Computed values

Crystal  Symmetry  System  experiment  Method  Remark  Result
MnS  P63/mmc  -  MnS (Fm-3m): density 4 g/cm³  DFT-PBEsol  -  mass density 5.387 g cm⁻³; average nearest-neighbour interatomic distance 2.377 Å; lattice constant a 3.303 Å; c 5.678 Å; average distance from the S site to its 6 nearest neighbors 2.377 Å
Sc3RuIr2Pb3  P-62m  -  -  DFT-r2SCAN  -  mass density 11.79 g cm⁻³; average nearest-neighbour interatomic distance 2.825 Å; lattice constant a 7.804 Å; c 3.316 Å; average distance from the Pb site to its 12 nearest neighbors 3.054 Å
monoclinic SnS  No. 11  -  SnS (Pnma): density 5.08 g/cm³ (288 to 298 K)  r²SCAN+rVV10  -  mass density 5.168 g cm⁻³; average nearest-neighbour interatomic distance 2.623 Å; lattice constant a 4.249 Å; lattice parameter b 4.016 Å; c 5.977 Å; angle β between the conventional lattice vectors a and c 108.2 degrees
wurtzite InN  P63mc  -  density 6.88 g/cm³ (hexagonal, 298 K), a = 3.544 Å (wurtzite, 300 K)  DFT-r2SCAN  -  mass density 6.839 g cm⁻³; average nearest-neighbour interatomic distance 2.163 Å; lattice constant a 3.551 Å; c 5.728 Å; average distance from the N site to its 4 nearest neighbors 2.166 Å
orthorhombic CrAs<sub>2</sub>  No. 36  -  -  DFT-r2SCAN  -  mass density 7.299 g cm⁻³; average nearest-neighbour interatomic distance 2.440 Å; lattice constant a 3.080 Å; lattice parameter b 11.42 Å; c 5.221 Å; shortest distance between chromium and a neighbouring atom 2.470 Å
cubic Mg<sub>4</sub>Co<sub>8</sub>Al<sub>3</sub>Si  No. 221  -  -  DFT-r2SCAN  -  mass density 5.925 g cm⁻³; average nearest-neighbour interatomic distance 2.462 Å; lattice constant a 5.748 Å; average distance from the Co site to its 14 nearest neighbors 2.654 Å
MgSc4InC2  P-6m2  -  -  DFT-r2SCAN  -  mass density 3.734 g cm⁻³; average nearest-neighbour interatomic distance 2.529 Å; lattice constant a 3.342 Å; c 15.77 Å; average distance from the Sc site to its 3 nearest neighbors 2.288 Å
tetragonal Fe<sub>6</sub>CoRh  No. 115  -  -  DFT-PBEsol  -  mass density 8.753 g cm⁻³; average nearest-neighbour interatomic distance 2.329 Å; lattice constant a 4.549 Å; c 9.110 Å; average distance from the Fe site to its first coordination shell 2.596 Å
Sn3Ti3C4Ge2  P3m1  at 1 GPa  -  DFT-r2SCAN  -  mass density 5.562 g cm⁻³; average nearest-neighbour interatomic distance 2.173 Å; average distance from the Ti site to its first coordination shell 2.058 Å
hexagonal TiMo<sub>2</sub>Se<sub>2</sub>Te<sub>4</sub>  No. 187  -  -  r²SCAN+rVV10  -  mass density 6.603 g cm⁻³; average nearest-neighbour interatomic distance 2.675 Å; lattice constant a 3.528 Å; c 21.18 Å; average distance from the Ti site to its 6 nearest neighbors 2.584 Å
hexagonal LuCo<sub>5</sub>  No. 191  -  -  DFT-r2SCAN  -  mass density 9.710 g cm⁻³; average nearest-neighbour interatomic distance 2.477 Å; lattice constant a 4.866 Å; c 3.917 Å; average distance from the Co site to its first coordination shell 2.418 Å
orthorhombic CO<sub>2</sub>  No. 62  initial space group Pna21  CO2 (solid, Pa-3): density 1.565 g/cm³ (193 K)  HSE06+D3  -  mass density 1.592 g cm⁻³; average nearest-neighbour interatomic distance 1.162 Å; lattice parameter b 5.293 Å; c 3.788 Å; shortest distance between carbon and a neighbouring atom 1.162 Å
PbNb2O2F8  P-1  -  -  rev-vdW-DF2  -  mass density 4.030 g cm⁻³; average nearest-neighbour interatomic distance 1.931 Å; lattice constant a 6.753 Å; lattice parameter b 6.781 Å; c 6.869 Å; average distance from the Nb site to its first coordination shell 1.737 Å
trigonal HfPbSi<sub>2</sub>O<sub>8</sub>  No. 143  -  -  DFT-r2SCAN  -  mass density 3.775 g cm⁻³; average nearest-neighbour interatomic distance 1.678 Å; lattice constant a 5.508 Å; c 9.541 Å; average distance from the Pb site to its 4 nearest neighbors 2.038 Å
rhombohedral Al<sub>2</sub>PbZrO<sub>6</sub>  No. 146  ordered R3 structure with 50% unlike-atom pairs  -  DFT-r2SCAN  -  mass density 6.556 g cm⁻³; average nearest-neighbour interatomic distance 1.988 Å; lattice constant a 5.268 Å; c 28.35 Å
triclinic C<sub>2</sub>H<sub>7</sub>N<sub>3</sub>S<sub>2</sub>  No. 2  -  -  r²SCAN+D3(BJ)  -  mass density 1.690 g cm⁻³; average nearest-neighbour interatomic distance 1.191 Å; lattice constant a 4.596 Å; lattice parameter b 6.964 Å; c 8.661 Å; average distance from the S site to its first coordination shell 1.704 Å
trigonal In<sub>3</sub>AlN<sub>3</sub>Sb  No. 156  -  -  DFT-r2SCAN  -  mass density 6.058 g cm⁻³; average nearest-neighbour interatomic distance 2.145 Å; lattice constant a 3.343 Å; c 15.16 Å; average distance from the Sb site to its 4 nearest neighbors 3.225 Å
trigonal Ge<sub>3</sub>TeS<sub>3</sub>Se<sub>2</sub>  No. 156  -  -  r²SCAN+D3(BJ)  -  mass density 5.044 g cm⁻³; average nearest-neighbour interatomic distance 2.504 Å; lattice constant a 3.502 Å; c 18.59 Å; average distance from the Ge site to its 6 nearest neighbors 2.540 Å
cubic RhAl<sub>2</sub>  No. 225  -  -  DFT-r2SCAN  -  mass density 5.264 g cm⁻³; average nearest-neighbour interatomic distance 2.523 Å; lattice constant a 5.828 Å; average distance from the Al site to its 4 nearest neighbors 2.523 Å
trigonal PtI<sub>3</sub>  No. 150  -  PtI3 (C2/c): density 7.414 g/cm³  DFT-r2SCAN  doubtful  mass density 6.847 g cm⁻³
tetragonal Rh<sub>5</sub>Fe  No. 123  -  -  DFT-PBEsol  not the ground state  mass density 12.02 g cm⁻³; average nearest-neighbour interatomic distance 2.618 Å; lattice constant a 2.665 Å; c 11.10 Å; average distance from the Fe site to its 12 nearest neighbors 2.602 Å
hexagonal Al<sub>2</sub>TeSe  No. 187  -  -  r²SCAN+D3(BJ)  -  mass density 3.863 g cm⁻³; average nearest-neighbour interatomic distance 2.543 Å; lattice constant a 3.914 Å; c 16.89 Å; average distance from the Al site to its 4 nearest neighbors 2.560 Å
Cs3SbO4  Imm2  -  -  DFT-HSE06  -  mass density 4.452 g cm⁻³; average nearest-neighbour interatomic distance 2.232 Å; lattice constant a 6.722 Å; lattice parameter b 9.206 Å; c 7.046 Å
tetragonal TaO  No. 129  -  -  DFT-r2SCAN  -  mass density 14.24 g cm⁻³; average nearest-neighbour interatomic distance 2.192 Å; lattice constant a 2.856 Å; c 5.634 Å; average distance from the Ta site to its 6 nearest neighbors 2.338 Å
hexagonal MnNbGaC  No. 187  -  -  DFT-r2SCAN  -  mass density 7.186 g cm⁻³; average nearest-neighbour interatomic distance 2.260 Å; lattice constant a 3.077 Å; c 12.94 Å; average distance from the Mn site to its 3 nearest neighbors 2.070 Å
trigonal Mg<sub>3</sub>HfIr<sub>8</sub>  No. 156  -  -  DFT-PBEsol  -  mass density 15.39 g cm⁻³; average nearest-neighbour interatomic distance 2.673 Å; lattice constant a 5.159 Å; c 8.378 Å; average distance from the Ir site to its first coordination shell 2.698 Å
tetragonal NbFe<sub>2</sub>Ni<sub>5</sub>  No. 139  -  -  DFT-PBEsol  -  mass density 9.071 g cm⁻³; average nearest-neighbour interatomic distance 2.510 Å; lattice constant a 5.021 Å; c 7.234 Å; average distance from the Nb site to its 12 nearest neighbors 2.526 Å
Fe2Pt3Co2  C2/m  -  -  DFT-PBEsol  -  mass density 15.00 g cm⁻³; average nearest-neighbour interatomic distance 2.568 Å; lattice constant a 8.754 Å; lattice parameter b 2.664 Å; c 7.757 Å; angle β between the conventional lattice vectors a and c 94.30 degrees
orthorhombic MoZn<sub>2</sub>  No. 63  -  -  DFT-r2SCAN  -  mass density 8.628 g cm⁻³; average nearest-neighbour interatomic distance 2.581 Å; lattice constant a 9.638 Å; lattice parameter b 4.328 Å; c 4.184 Å; average distance from the Zn site to its 12 nearest neighbors 2.761 Å
tetragonal Pb<sub>3</sub>GeS<sub>2</sub>SeTe  No. 107  -  -  DFT-r2SCAN  -  mass density 7.015 g cm⁻³; average nearest-neighbour interatomic distance 2.789 Å; lattice constant a 6.063 Å; c 24.86 Å; average distance from the Ge site to its first coordination shell 2.655 Å
ScAgCd2  Fm-3m  -  -  DFT-PBEsol  -  mass density 8.198 g cm⁻³; average nearest-neighbour interatomic distance 2.918 Å; lattice constant a 6.739 Å; average distance from the Cd site to its 8 nearest neighbors 2.918 Å
Ag3CuBr8  R-3m  -  -  DFT-r2SCAN  -  mass density 5.568 g cm⁻³; average nearest-neighbour interatomic distance 2.596 Å; lattice constant a 9.452 Å; c 11.87 Å; average distance from the Br site to its first coordination shell 2.645 Å